Within RPBE at r2SCAN's lattice, N on O's site next to N on O's site in rutile SnO2 [P42/mnm] (charge -1, Cs but nearly C2h symmetry) is found to have an average distance to 3 neighbouring Sn atoms from the defect N whose closest Sn is nearer of 2.071 Å and a ⟨d(N–Sn)⟩ (3 neighbors, defect N with the larger minimum N–Sn distance) of 2.071 Å.

niobium trialuminide [I4/mmm] (D022 structure, under a constant hydrostatic pressure of 4 GPa, in tension along [001], other stresses relaxed, stress and strain counted from the hydrostatic state) was studied in r2SCAN, where its lateral strain in the [100] direction at 1% elongation equals -0.1 %, its lateral strain in the [100] direction at 2.5% elongation equals -0.3 %, its lateral strain in the [100] direction at 5% elongation equals -0.6 %, its lateral strain in the [100] direction at 7.5% elongation equals -0.8 %, its lateral strain in the [100] direction at 10% elongation equals -1.0 % and its lateral strain in the [100] direction at 12.5% elongation equals -1.2 %.

Within r2SCAN, a near-interfacial V_Si center in a Si2N2O-on-Si(001) stack (0.9 Å into the Si from interface 2, at a site bonded to 1 N + 1 O + 2 Si, Fermi level at the VBM of Si, against Si) (remark: one site in one model; a broken-symmetry spin state; not checked against measurements) is found to have a ΔEf, charge state 0 of 2.54 eV.

A C atom (bonded to 3 H and O) of intact adsorbed Hf(MeCp)2Me(OMe) on hydroxylated (-111) surface of monoclinic ZrO2 with 4.5 bridging OH groups per nm² (coverage 0.75 per nm²) was studied in r2SCAN+rVV10, where its shortest C–H bond equals 1.09 Å, its largest bonded C–H distance equals 1.10 Å, its interatomic distance between bonded C and O atoms equals 1.42 Å and its Δz above the uppermost heavy atom of the adsorbate-free surface equals 1.7 Å.

Within rev-vdW-DF2 on r2SCAN+rVV10 geometries, the reaction Si-C + H2S → Si-SH + H-C of one molecule with one Si-C bond in hydrogen-free a-SiOC containing 9 at.% carbon (Si42C10O64 cell) (at the bond with the lowest transition state found) (remark: barely checked against measurements; the glass is a bond-switching model; probably about 0.2 eV too low, to judge by coupled cluster on molecules) is found to have an ETS − E(lowest state of the molecule beside the bond) of 1.91 eV.

*H2O2 → *OOH + *H on Rh(111) predosed with chlorine to 6.0 atoms nm⁻² (1.01 nm² cell) was studied in optB88-vdW//rev-vdW-DF2 (remark: the same calculation in rev-vdW-DF2 missed its lab check on clean surfaces' barriers; an adsorbed state may be short-lived), where its ETS − EIS, with the adsorbed reactant as initial state equals 0.77 eV and its reverse activation energy relative to the separately adsorbed products equals 0.38 eV.

A Mg-on-Ge substitution (Mg_Ge) in α-quartz germanium dioxide [P3121] (charge -1, spin 1/2, about C2 symmetry, nucleus: Ge with 4 O at 1.74 to 1.76 Å, 1.74 Å from the atom with the most spin, mean of 2 alike) was studied in r2SCAN on HSE06 geometries (remark: the isotropic part lacks core polarization), where its ⁷³Ge isotropic HF parameter a equals 15.8 MHz and its ⁷³Ge dipolar hyperfine constant T (A∥ = a_iso + 2T) equals -0.20 MHz.

Within r2SCAN+rVV10 on rescaled PBEsol geometries, the close-packed A-type step (square microfacet) on the Ti-terminated (111) surface of titanium nitride [Fm-3m] (unreconstructed, one layer high, from the vicinal (113) surface with terraces 4.3 Å wide, second lowest-energy edge termination in PBEsol at midway chemical potentials, whose least coordinated atom is Ti with 3 neighbours, with 0.33 more N atoms per period than the crystal and its terraces would have) (remark: run without spin, though a magnetic state lies lower; such dipoles came out smaller than the few measured ones) is found to have a dipole moment per step-edge period μ_step (positive for a work function decrease) of 0.544 D.

Nb3 cluster adsorbed on clean GaN(10-10) (lowest form found, unreacted with the surface) was studied in PBEsol (remark: the same calculation in r2SCAN+rVV10 missed its lab check; the flat form isn't level), where its per-atom energy with the bulk metal as zero equals 1.82 eV.

Within ωB97M-V//ωB97X-D3(BJ), the gas-phase dissociation AlMe2(AsH3)⁻ (in loosely held pieces) → AlMe2⁻ + AsH3 (remark: not checked against measurements) is found to have a reaction energy for dissociation at 0 K of 0.13 eV.

Within PBEsol, intergranular diffusion of Co along the Σ5 (210)[001] symmetrical tilt boundary in fcc Ir (remark: the same calculation in r2SCAN missed its lab check) is found to have an energy of the segregated solute minus that at its most stable site in bulk Ir of -0.21 eV.

Within r2SCAN, an O atom (of a hydroxyl; neighbours Ga at 1.86 Å (which has 4 O), Ga at 2.04 Å (5 O); H at 1.007 Å; 1.01 Å from the defect) at interstitial H (charge +1; as a hydroxyl; nearest metals Ga at 2.3 Å, Ga at 2.5 Å, Zn at 2.6 Å, Ga at 2.6 Å and Zn at 3.1 Å) in amorphous oxide of Ga and Zn in the atomic ratio 5:1 (remark: not checked against measurements; a learned potential made the glass; without the cell's charged background, about 0.2 eV higher per unit of positive charge; with the core hole its sign may differ) is found to have a ΔEB(O 1s, initial state) with respect to the pristine-film O average of 0.52 eV and an initial-state contribution to the O 1s binding energy shift, referenced to the same atom with no defect present of 0.90 eV.